Simulation summary

Task: estimate the PBEsol result for Sr2AlNbO6 (space group Fm-3m) (+1.5% isotropic strain within the (001) plane).
Answer: electron effective mass 0.88 electron masses